{"formula": "the reaction HCHO* → HCO* + H* on Pt(111)", "xc": "rev-vdW-DF2", "remark": "not checked against measurements", "reaction energy at infinite separation of the adsorbed species [eV]": -0.70}
{"formula": "HCOOH(a) → HCO(a) + OH(a) on Ru(0001) precovered with 9.8 × 10¹⁴ CO/cm²", "case": "1.02 nm² cell", "xc": "optB88-vdW//rev-vdW-DF2", "remark": "not checked against measurements", "reaction energy at infinite separation of the adsorbed species [eV]": 0.06}
{"formula": "reaction Mo(C6H6)2* + O* → Mo(C6H6)* + cyclo[CH(O)CHCHCHCHCH]* on Mo(110)", "xc": "rev-vdW-DF2", "remark": "this method puts whole depositions too far uphill", "reaction energy at infinite separation of the adsorbed species [eV]": -1.53}
{"formula": "the reaction Al(N(CH3)2)Br* → AlBr* + N(CH3)2* on Al/Sc-terminated Al3Sc(111)", "xc": "r²SCAN+rVV10//rev-vdW-DF2", "remark": "this method puts whole depositions too far uphill", "reaction energy at infinite separation of the adsorbed species [eV]": 0.30}
{"formula": "breakdown of C2H5 already adsorbed on iridium (211) into CH3* and CH2*", "xc": "RPBE//rev-vdW-DF2", "remark": "not checked against measurements", "reaction energy at infinite separation of the adsorbed species [eV]": -0.41}
{"formula": "clean Si0.5Ge0.5(001)-(2×1) at the in-plane lattice constant of Si (−2.0% strain)", "case": "reaction AsH3(g) → AsH2* + H* (dissociative adsorption; AsH2 goes to the Ge atom and H to the Si atom) at the two atoms of one dimer (bare Si and bare Ge), 2.36 nm² cell", "xc": "r²SCAN+rVV10", "remark": "not checked against measurements; one random arrangement of the alloy", "reaction energy from separated reactants to product [eV]": -2.21}
{"formula": "Si32C16O48H32 model of organosilicate glass (SiCOH) in which one bridge in four is CH2", "case": "reaction Si-O + NH3 → Si-NH2 + H-O of one molecule with one Si-O bond, at one 1.64 Å bond picked as typical, with the attacked Si bonded to 2 O and 2 C, and the leaving O to 2 Si at an angle of 131° to the bond", "xc": "r²SCAN on r²SCAN+rVV10 geometries", "remark": "the same calculation in r2SCAN+rVV10 missed its lab check on reaction energies; the glass is a bond-switching model; other bonds change too", "product-state energy with the free molecule plus empty glass as the zero of energy (negative = more stable) [eV]": 1.66}
{"formula": "reaction Ti(N(CH3)2)(Cp)* → Ti(Cp)* + N(CH3)2* on Si/Ti-terminated C54-TiSi2(131) (axes a < b < c)", "xc": "rev-vdW-DF2", "remark": "this method puts whole depositions too far uphill", "reaction energy at infinite separation of the adsorbed species [eV]": 0.88}